DFT results

We ran r²SCAN on r²SCAN+rVV10 geometries on 2H-MoTe2 (P63/mmc) with a substitutional As_Te density of 4.1×10²⁰ cm⁻³ (1.56% of the Te sublattice) (bulk layered material, ordered neutral dopants, lattice constants fixed at pristine r2SCAN+rVV10 values, SOC neglected) (remark: not checked against measurements) and found that its As-projected weight of the conduction-band edge is 0.2 % and its difference in conduction band edge energy between spin channels (minority minus majority) is 0.004 eV.